Simulation summary

r2SCAN predicts that Ga3Al5Sb7As (space group R3m) has a formation energy of -0.27 eV/atom.
r2SCAN gives SnMoS2Se2 (space group Pm) (remark: doubtful: it includes the strain energy of another functional's geometry) a formation energy of -0.45 eV/atom.
GAM gives Ga4N2PAs (space group #156) (P3m1 order with 20% unlike pairs) (remark: doubtful: it includes the strain energy of another functional's geometry) a formation energy of 0.01 eV/atom.
PET-MAD-S 1.6+D3(BJ) (machine-learned potential) predicts that In3Al5Sb7As (space group R3m) has a formation energy of -0.22 eV/atom.
MACE-MPA-0 (machine-learned potential) gives In2B3N5 (space group #119) a formation energy of -0.24 eV/atom.
PET-OMAD-S (machine-learned potential) gives MgPd3Cu2 (space group #164) a formation energy of -0.35 eV/atom.
r2SCAN+SOC gives LaGa (space group Pm-3m) a formation energy of -0.63 eV/atom.
PBEsol predicts that InGa3Al4N2Sb6 (space group #8) has a formation energy of 0.03 eV/atom.
LDA predicts that WNi3 (space group #123) (remark: doubtful: it includes the strain energy of another functional's geometry) has a formation energy of 0.03 eV/atom.
HSE06 predicts that La4SbP2S (space group #10) has a formation energy of -1.88 eV/atom.
PBEsol predicts that Hf3CoBi (space group P21/m) has a formation energy of -0.29 eV/atom.
mBEEF gives Ca7In3O2 (space group #65) (remark: doubtful: it includes the strain energy of another functional's geometry) a formation energy of -1.35 eV/atom.
PET-OMat-S (machine-learned potential) gives MnCrB8 (space group #10) a formation energy of -0.28 eV/atom.
LDA predicts that LuYTl6 (space group #123) (remark: doubtful: it includes the strain energy of another functional's geometry) has a formation energy of -0.28 eV/atom.
HSE06 predicts that CdAg3 (space group #221) (remark: doubtful: it includes the strain energy of another functional's geometry) has a formation energy of -0.06 eV/atom.
rev-vdW-DF2 gives ZrSnPtSe6 (space group #156) a formation energy of -0.69 eV/atom.
PBEsol gives CuHSe (space group #40) a formation energy of -0.01 eV/atom.
optB86b-vdW gives KSnTe2 (space group #140) (remark: doubtful: it includes the strain energy of another functional's geometry) a formation energy of -0.59 eV/atom.
r2SCAN gives Hf4TiCr (space group Amm2) a formation energy of 0.16 eV/atom.
SevenNet-l3i5 (machine-learned potential) predicts that La2PdAgO6 (space group #148) has a formation energy of -1.85 eV/atom.
r2SCAN predicts that K2PbF2I4 (space group I4/mmm) has a formation energy of -1.50 eV/atom.
r2SCAN gives NbRhPtPd (space group #99) a formation energy of -0.37 eV/atom.
PET-OMat-S (machine-learned potential) gives ZrPtSe2Te2 (space group Cm) (remark: doubtful: it includes the strain energy of another functional's geometry) a formation energy of -0.72 eV/atom.
SevenNet-l3i5 (machine-learned potential) predicts that Sc3Zn2Si4 (space group #12) has a formation energy of -0.51 eV/atom.